Calculated properties

hybrid DFT (HSE06) gives In2SeS4 (space group I4/m) a lattice constant a of 7.193 Å, a lattice constant c of 6.813 Å, a density of 4.115 g/cm³, a mean distance to the nearest neighbour of 2.495 Å and a mean distance from Se to its 4 nearest neighbours of 2.517 Å.

DFT (r2SCAN) predicts that an Y-for-La substitution (11-fold site) in La$_{2}$CoGe$_{2}$ (space group C2/m, no. 12) (substitution level 1/12) has a lattice constant a of 11.17 Å, a lattice constant b of 4.191 Å, a lattice constant c of 11.09 Å, a mean distance from the doped site to its 11 nearest neighbours of 3.189 Å and a change in volume per atom of -1.232 %.

DFT (r2SCAN) gives a C-for-Si substitution in copper zinc silicon sulfide (space group Pmn2$_{1}$, no. 31) (substitution level 1/4) a lattice constant a of 7.236 Å, a lattice constant b of 6.345 Å, a lattice constant c of 6.054 Å, a mean distance from the doped site to its 4 nearest neighbours of 1.885 Å and a change in volume per atom of -3.033 %.

DFT (r2SCAN) predicts that Ca$_{2}$AgCu$_{2}$ (space group C2/c, no. 15) has a lattice constant a of 9.865 Å, a lattice constant b of 5.632 Å, a lattice constant c of 7.871 Å, a density of 4.933 g/cm³, a mean distance to the nearest neighbour of 2.720 Å and a β of the conventional cell of 104.0 °.

DFT (r2SCAN) predicts that Ge substituting for Si (9-fold site) in Sc2ZrNi4Si4 (space group Immm) (12.5% Ge) has a lattice constant a of 3.823 Å, a lattice constant b of 6.426 Å, a lattice constant c of 12.65 Å, a mean distance from the doped site to its 9 nearest neighbours of 2.671 Å and a change in volume per atom of 0.638 %.

DFT (r2SCAN) predicts that Ba$_{2}$Mg$_{3}$Ag (space group R$\bar{3}$m, no. 166) has a lattice constant a of 6.361 Å and a lattice constant c of 16.30 Å.

DFT (r2SCAN) predicts that a Ti-for-W substitution in WAl$_{12}$ (space group Im$\bar{3}$, no. 204) (substitution level 1/4) has a lattice constant a of 7.552 Å, a mean distance from the doped site to its 12 nearest neighbours of 2.725 Å and a change in volume per atom of 0.525 %.

DFT (r2SCAN) predicts that Sr substituting for La (site 2 of 2) in La2YScO6 (space group R3) (1 in 6) has a lattice constant a of 5.931 Å, a lattice constant c of 14.94 Å, a mean distance from the doped site to its 6 nearest neighbours of 2.501 Å and a change in volume per atom of 0.176 %.

r2SCAN+D3(BJ) gives Cd2SnBr6 (space group C2/m) a lattice constant a of 17.21 Å, a lattice constant b of 4.074 Å and a lattice constant c of 8.031 Å.

DFT (r2SCAN) predicts that a Hf-for-Cr substitution in α-TiCr$_{2}$ (substitution level 1/16) has a lattice constant a of 6.897 Å, a mean distance from the doped site to its 6 nearest neighbours of 2.560 Å and a change in volume per atom of 3.278 %.

DFT (r2SCAN) gives Cs$_{2}$PdTe$_{2}$ (space group Pbam, no. 55) a lattice constant a of 7.002 Å, a lattice constant b of 13.43 Å and a lattice constant c of 4.099 Å.

DFT (PBEsol) predicts that Ag2GeSiTe4 (space group Fmm2) has a lattice constant a of 8.255 Å, a lattice constant b of 9.771 Å and a lattice constant c of 11.72 Å.

hybrid DFT (HSE06) gives a Te-for-S substitution (site 2 of 2) in SrB$_{2}$S$_{4}$ (space group P2/m, no. 10) (substitution level 1/16) a lattice constant a of 5.235 Å, a lattice constant b of 10.42 Å, a lattice constant c of 10.38 Å, a mean distance from the doped site to its 2 nearest neighbours of 2.259 Å and a change in volume per atom of 3.005 %.

DFT (PBEsol) predicts that a film, in (100) orientation, of In$_{8}$Al (slab thickness of about 10 Å) has a lattice constant a of 4.329 Å, a lattice constant b of 10.13 Å, a mean distance to the nearest neighbour of 3.068 Å and a height between the outermost atoms of 8.201 Å.

DFT (r2SCAN) predicts that Pt substituting for Cr in KCrO2 (space group C2/m) (1 in 8) has a lattice constant a of 5.309 Å, a lattice constant b of 3.102 Å, a lattice constant c of 6.199 Å, a mean distance from the doped site to its 6 nearest neighbours of 2.168 Å and a change in volume per atom of 1.968 %.

DFT (r2SCAN) predicts that a La-for-Sr substitution in Sr$_{2}$CuSi$_{2}$O$_{7}$ (space group P$\bar{4}$2$_{1}$m, no. 113) (substitution level 1/8) has a lattice constant a of 8.117 Å, a lattice constant c of 5.059 Å, a mean distance from the doped site to its 8 nearest neighbours of 2.580 Å and a change in volume per atom of 0.019 %.

DFT (r2SCAN) predicts that a Bi-for-Si substitution (site 2 of 5) in Sn$_{2}$Si$_{5}$ (space group C2/m, no. 12) (substitution level 1/30) has a lattice constant a of 7.123 Å, a lattice constant b of 4.111 Å, a lattice constant c of 23.55 Å, a mean distance from the doped site to its 4 nearest neighbours of 2.801 Å and a change in volume per atom of 1.944 %.

r2SCAN+rVV10 gives Cl substituting for Te (site 1 of 6) in TiMo3Se2Te6 (space group P3m1) (1 in 18) a lattice constant a of 3.520 Å, a lattice constant c of 27.48 Å, a mean distance from the doped site to its 3 nearest neighbours of 2.492 Å and a change in volume per atom of -1.098 %.

DFT (r2SCAN) predicts that a Zn-for-Cu substitution in hexagonal β-CuCNS (substitution level 1/8) has a lattice constant a of 3.797 Å, a lattice constant c of 10.96 Å, a mean distance from the doped site to its nearest neighbour of 1.989 Å and a change in volume per atom of 1.085 %.

DFT (r2SCAN) gives BAl$_{4}$PSb$_{4}$ (space group Cm, no. 8) a lattice constant a of 7.168 Å, a lattice constant b of 4.141 Å, a lattice constant c of 17.28 Å, a density of 4.164 g/cm³, a mean distance to the nearest neighbour of 2.471 Å and a mean distance from Sb to its nearest neighbour of 2.497 Å.

DFT (r2SCAN) gives a Ba-for-Ca substitution in CaPd$_{2}$Sb (space group Pnma, no. 62) (substitution level 1/8) a lattice constant a of 7.697 Å, a lattice constant b of 7.177 Å, a lattice constant c of 6.213 Å, a mean distance from the doped site to its 11 nearest neighbours of 3.375 Å and a change in volume per atom of 1.889 %.

DFT (r2SCAN) predicts that an indium substitutional on thallium in TlAgLi<sub>2</sub>Cl<sub>6</sub> (space group #146) (1 in 4) has a lattice constant a of 6.539 Å, a lattice constant c of 17.98 Å, a mean distance from the doped site to its 6 nearest neighbours of 2.541 Å and a change in volume per atom of -0.587 %.

DFT (r2SCAN) gives La2Ir2Ni (space group C2/m) a lattice constant a of 7.104 Å, a lattice constant b of 8.657 Å and a lattice constant c of 4.278 Å.

DFT (r2SCAN) predicts that Pd$_{9}$Ag$_{2}$Sn (space group P4/mmm, no. 123) has a lattice constant a of 4.010 Å and a lattice constant c of 11.66 Å.